Crystal, Space group, Method, Result
Tl2MnCr2Te6, "C2/m, #12", r2SCAN+rVV10, spontaneous magnetization 0.33 T; spin polarisation P(E_F) 75 %
Sr3HfRuO7, I4mm, r²SCAN, spontaneous magnetization 0.15 T; spin polarisation P(E_F) -92 %
Ba2Sr, "Immm, #71", r²SCAN, spontaneous magnetization 0.005 T; spin polarisation P(E_F) 52 %
NiPt3Te8, "C2/m, #12", r2SCAN+rVV10, spontaneous magnetization 0.029 T; spin polarisation P(E_F) 29 %
Ti4Co7Ge6, Im-3m, r²SCAN, spontaneous magnetization 0.050 T; spin polarisation P(E_F) 88 %
Tl2ScPaSe4, "P2/m, #10", r2SCAN+rVV10, spontaneous magnetization 0.10 T; spin polarisation P(E_F) 86 %
Y4CoIn3, P4/mmm, r²SCAN, spontaneous magnetization 0.038 T; spin polarisation P(E_F) 0.0 %
K2NaPu3O12, R-3m, r2SCAN+U, spontaneous magnetization 0.040 T